We ran HSE06@PBE on AgKCsSbCl6 (space group F-43m, No. 216) and found that its theoretical bandgap energy is 2.13 eV. We ran WC on the (100) surface of BaSrSi4 (space group I-4m2) (9.0 Å film) (remark: doubtful: it includes the strain energy of another functional's geometry) and found that its surface energy γ is 0.89 J m-2. When Cd6S5Se (space group P3m1, No. 156) is calculated with MACE-MPA-0 (machine-learned potential), the shear modulus (VRH average) is 14.43 GPa, the VRH Young's modulus is 39.40 GPa, the second-order elastic constant C11 is 67.75 GPa, the second-order elastic constant C12 is 41.99 GPa, the second-order elastic constant C13 is 33.57 GPa and the second-order elastic constant C33 is 84.30 GPa. When the (001) surface plane of NiCoSi2 (space group P2_1, No. 4) (4.4 Å thick layer) is calculated with DFT-PBEsol, the surface energy γ is 1.58 J m-2. When the (100) surface of Sc5InN6 (space group C2/m) (20.5 Å film) is calculated with DFT-PBE, the theoretical bandgap energy is 0.24 eV. When the (010) surface of ZrMoIr2Si2 (space group Pmc21) (7.2 Å film) is calculated with DFT-PBEsol, the electron work function is 3.96 eV. We ran DFT (LDA) on Va_{Ge}[0] in rutile GeO2 (space group P4_2/mnm, No. 136) (O-rich case, periodic cell with 24 atoms) (remark: doubtful: it includes the strain energy of another functional's geometry) and found that its formation energy is 6.08 eV. When the (110) surface plane of NiVSi (space group F-43m, No. 216) (5.8 Å thick layer) is calculated with PET-OMat-S (machine-learned potential), the surface energy γ is 2.08 J m-2. When the (010) surface plane of Al3NiPtTi (space group Amm2, No. 38) (3.9 Å thick layer) is calculated with DFT-PBEsol, the mean nearest-neighbour (NN) spacing is 2.499 Å, the slab thickness between the outermost nuclei is 2.423 Å and the smallest interatomic separation is 2.420 Å. We ran DFT-PBE on C_{i}[0] in Al5Ni2 (space group P6_3/mmc, No. 194) (28-atom supercell) and found that its largest displacement magnitude among host-lattice atoms is 0.128 Å. When the (100) surface plane of MnNaP (space group P4/nmm, No. 129) (7.4 Å thick layer) is calculated with DFT-PBEsol, the surface energy γ is 1.17 J m-2. We ran DFT-r2SCAN on rhombohedral Sb (space group R-3m) (remark: doubtful) and found that its electronic density of states near the Fermi level (within about 0.4 eV) is 0.139 states/eV per atom. When Sc8P3I3 (space group P-1, No. 2) is calculated with DFT-r2SCAN, the electronic density of states near the Fermi level (within about 0.4 eV) is 0.715 states/eV per atom. We ran DFT-PBEsol on the (110) surface plane of Zn2SiO4 (space group I-42d, No. 122) (5.0 Å thick layer) and found that its valence band maximum below the vacuum level is 7.65 eV. When Bi_{Sn} (site 1 of 2) in Sn2NiCu3Ag2 (space group Amm2, No. 38) (Bi doping level: 25%) is calculated with DFT-PBEsol, the a-axis length is 4.420 Å, the unit cell dimension b is 5.538 Å, the lattice parameter c is 10.14 Å, the ⟨dNN⟩ (dopant site, 12-fold coordination) is 2.894 Å and the change in average atomic volume is 2.649 %. When the (11-20) surface plane of TlErSeTe (space group R3m, No. 160) (4.3 Å thick layer) is calculated with DFT-PBE, the surface energy γ is 0.29 J m-2. When ScSe (space group I4/mmm, No. 139) (-1.6% biaxial strain in the (001) plane) is calculated with DFT-PBE, the a-axis length is 3.810 Å and the lattice parameter c is 5.499 Å. When Va_{Ta}[0] (site 2 of 3) in TaHfCN (space group P1, No. 1) (24-atom supercell) is calculated with r2SCAN+SOC, the electronic density of states near the Fermi level (within about 0.4 eV) is 0.260 states/eV per atom. When Hf3Nb5C2N6 (space group Amm2) is calculated with DFT-PBE, the cell volume per atom is 11.3 Å³ per atom. When a sheet of SnGeSSe3 (space group Pm, No. 6) (2-layer) is calculated with DFT-HSE06, the theoretical bandgap energy is 0.82 eV. As measured, Mo (Im-3m) has a mean surface energy of 1.96 J/m² (solid at melting point). When the (001) surface of Mo (space group Im-3m) (11.0 Å film) is calculated with SCAN (remark: doubtful: it includes the strain energy of another functional's geometry), the surface energy γ is 3.57 J m-2. When the (010) surface plane of FeSb2 (space group Pnnm, No. 58) (9.8 Å thick layer) is calculated with WC, the net magnetic moment μ is 0.50 μB/atom. When Te substituting for As (site 4 of 4) in In2Al3As4Sb (space group Cm) (1 in 12) is calculated with r2SCAN0 (remark: doubtful: the step to a band edge, which was taken from another method's bands, may not hold here), the theoretical energy separation between the highest filled and lowest empty states is 0.000 eV. We ran DFT-r2SCAN on the (001) surface of B20 CoSi (space group P213) (8.8 Å film) and found that its surface energy γ is 2.10 J m-2.